At the r2SCAN level, the rhombohedral Cr3N2(01-12) surface [R-3c, rhombohedral] (terminated by half a plane of Cr, with N beneath) shows a site-projected magnetic moment of the outermost Cr atoms of 2.53 μ_B.

According to r²SCAN+rVV10, the orthorhombic SeTeU(101) surface [Pnma, orthorhombic] (Te-terminated, with U beneath) has a site-projected magnetic moment of the outermost U atoms of 2.09 μ_B.